{"compound": "Li5MgAl3TiF20", "space_group": "Cmm2", "method": "QSGW", "minimum vertical gap E_g,dir in qsGW [eV]": 11.32}